Computed values

polar orthorhombic (Pca21) ZrO2 with Sc on 6.25% of the cation sites and compensating vacancies on 1.56% of the O sites, (001) film at 0% biaxial strain, one quasi-random Zr30Sc2O63 cell, single domain, axis 1 the long one and 3 along the polarization as counted from fluorite
functional: r²SCAN+rVV10
clamped-ion piezoelectric constant e33: 0.62 C/m²
internal-strain contribution to the piezoelectric constant e33: -2.05 C/m²
C33 at fixed internal atomic coordinates: 420 GPa

C impurity at the Sigma 11 (113) symmetric tilt boundary about [1-10] in fcc Ir, solute in its most stable interstitial site, area per solute 0.86 nm²
functional: DFT-r2SCAN
remark: this method missed its lab check
segregation energy with respect to the interstitial solute in bulk Ir (negative if bound): -0.56 eV